orthorhombic RbK2LiPb4 (Cmcm, #63) / r2SCAN / 6p orbital population per Pb atom (occupied states): 2.9 / mean energy of the filled lead 6p states measured from the valence band edge: -1.70 eV
orthorhombic CaCu2Al3 (Cmcm, #63) / r2SCAN / 3d orbital population per Cu atom (occupied states): 9.7 / occupied Cu 3d band center relative to the Fermi level: -3.92 eV / 3p orbital population per Al atom (occupied states): 2.7 / occupied Al 3p band center relative to the Fermi level: -3.25 eV
monoclinic Ru2Rh3 (C2/m, #12) / r2SCAN / 4d orbital population per Ru atom (occupied states): 7.1 / occupied Ru 4d band center relative to the Fermi level: -3.10 eV / 4d orbital population per Rh atom (occupied states): 8.1 / occupied Rh 4d band center relative to the Fermi level: -3.28 eV
Mn3Rh12Ir (P4/mmm) / r2SCAN / 3d orbital population per Mn atom (occupied states): 5.5 / occupied Mn 3d band center relative to the Fermi level: -2.80 eV / 4d orbital population per Rh atom (occupied states): 8.2 / occupied Rh 4d band center relative to the Fermi level: -2.91 eV / 5d orbital population per Ir atom (occupied states): 7.8 / occupied Ir 5d band center relative to the Fermi level: -3.75 eV
triclinic Sr2Pt7O18 (P-1, #2) / r2SCAN / 5d orbital population per Pt atom (occupied states): 7.5 / occupied Pt 5d band center relative to the Fermi level: -4.42 eV / 2p orbital population per O atom (occupied states): 4.8 / occupied O 2p band center relative to the Fermi level: -3.92 eV
Rb2NaGaO3 (C2/m) / r2SCAN / 2p orbital population per O atom (occupied states): 5.2 / mean energy of the filled oxygen 2p states measured from the valence band edge: -1.03 eV
monoclinic Pa2Se5 (C2/c, #15) / r2SCAN+rVV10 / 6d orbital population per Pa atom (occupied states): 2.8 / 5f orbital population per Pa atom (occupied states): 1.7 / mean energy of the filled protactinium 5f states measured from the valence band edge: -2.15 eV / 4p orbital population per Se atom (occupied states): 4.2 / mean energy of the filled selenium 4p states measured from the valence band edge: -3.12 eV
monoclinic NaSnBrF2 (P2_1/m, #11) / r2SCAN / 5s orbital population per Sn atom (occupied states): 1.8 / mean energy of the filled tin 5s states measured from the valence band edge: -3.98 eV / 5p orbital population per Sn atom (occupied states): 1.0 / mean energy of the filled tin 5p states measured from the valence band edge: -3.54 eV / 4p orbital population per Br atom (occupied states): 5.5 / mean energy of the filled bromine 4p states measured from the valence band edge: -1.65 eV
Sr2Pt4Zn3In (P-4m2) / r2SCAN / 5d orbital population per Pt atom (occupied states): 9.4 / occupied Pt 5d band center relative to the Fermi level: -3.11 eV / 3d orbital population per Zn atom (occupied states): 10 / occupied Zn 3d band center relative to the Fermi level: -7.25 eV / 5s orbital population per In atom (occupied states): 1.5 / occupied In 5s band center relative to the Fermi level: -5.84 eV
Hf5Ru6In (Immm) / r2SCAN / 5p orbital population per In atom (occupied states): 2.2 / occupied In 5p band center relative to the Fermi level: -3.30 eV
tetragonal Tb11In6Ge4 (I4/mmm, #139) / r2SCAN / 5d orbital population per Tb atom (occupied states): 2.0 / occupied Tb 5d band center relative to the Fermi level: -1.74 eV / 5s orbital population per In atom (occupied states): 1.1 / occupied In 5s band center relative to the Fermi level: -5.49 eV / 5p orbital population per In atom (occupied states): 2.3 / occupied In 5p band center relative to the Fermi level: -1.87 eV
triclinic La4Hf3O12 (P-1, #2) / r2SCAN / 5d orbital population per La atom (occupied states): 1.1 / mean energy of the filled lanthanum 5d states measured from the valence band edge: -2.32 eV / 4f orbital population per La atom (occupied states): 0.2 / mean energy of the filled lanthanum 4f states measured from the valence band edge: -1.27 eV / 5d orbital population per Hf atom (occupied states): 1.7 / mean energy of the filled hafnium 5d states measured from the valence band edge: -2.73 eV